According to HSE06-D3(BJ)//r2SCAN+rVV10, the reaction Y(CH3)2* + F* → YF(CH3)2(g) at the added Y atom (originally bonded to 6 F) on YF3(010) with one added YF3 unit (1.66 nm² cell) (remark: not checked against measurements) has an energy change on desorption of the etch product of 3.04 eV. According to ωB97M-V//r2SCAN+rVV10, the reaction ScBr* + 2 F* → Sc vacancy + ScF2Br(g) at a top Sc atom (originally bonded to 6 F) on sixfold-coordinated site on ScF₃(100) (surface area of 1.62 nm² per cell) (remark: not checked against measurements; includes a rearrangement of the surface; the vacancy's form may be peculiar to r2SCAN+rVV10) has an energy change on desorption of the etch product of 4.75 eV. According to r2SCAN+rVV10, the reaction Ag(Me2amd)* → Ag vacancy + Ag(Me2amd)(g) (Me2amd = N,N'-dimethylacetamidinate) at a top Ag atom (originally bonded to 4 Cl) on AgCl(100) (1.81 nm² cell) (remark: not checked against measurements; the whole slab distorted, so it may not be the real surface) has an energy change on desorption of the etch product of 3.62 eV. According to HSE06-D3(BJ)//r2SCAN+rVV10, the reaction Ba(CO)2* + 2 F* → Ba vacancy + BaF2(CO)2(g) at a top Ba atom (originally bonded to 7 F) on BaF₂(111) (surface area of 1.48 nm² per cell) (remark: not checked against measurements; a state may be metastable) has an energy change on desorption of the etch product of 5.77 eV. At the r2SCAN+rVV10 level, the reaction Hf(hfac)* + 3 F* → Hf vacancy + HfF3(hfac)(g) at a top Hf atom (originally bonded to 6 F) on HfF₄(1̄11) (surface area of 1.78 nm² per cell) (remark: not checked against measurements) shows an energy change on desorption of the etch product of 3.45 eV. According to rev-vdW-DF2//r2SCAN+rVV10, the reaction HfH3* + F* → Hf vacancy + HfH3F(g) at a top Hf atom (originally bonded to 6 F; already out on the surface, 6.3 Å from its lattice site) on HfO₂(1̄11) (monoclinic, fluorinated surface, 18.3 F/nm²) (reconstructed surface, 1.31 nm² cell) (remark: not checked against measurements; includes a rearrangement of the surface; the surface has many rebuilt forms, and lower ones may exist; the surface is metastable, as it has a lower form) has an energy change on desorption of the etch product of 2.90 eV. At the rev-vdW-DF2//r2SCAN+rVV10 level, the reaction Y(OCH3)2* + F* → Y vacancy + YF(OCH3)2(g) at a top Y atom (originally bonded to 3 O and 3 F) on fluorinated bixbyite Y₂O₃(111), F areal density 3.1 × 10¹⁴ cm⁻² (surface area of 1.94 nm² per cell) (remark: not checked against measurements) shows an energy change on desorption of the etch product of 7.94 eV. At the rev-vdW-DF2//r2SCAN+rVV10 level, the reaction Al(CH3COO)2* + F* → Al vacancy + AlF(CH3COO)2(g) at a top Al atom (originally bonded to 5 F) on α-AlF₃(011̄2) at its fivefold-coordinated site (surface area of 1.92 nm² per cell) (remark: not checked against measurements; a state may be metastable) shows an energy change on desorption of the etch product of 5.42 eV.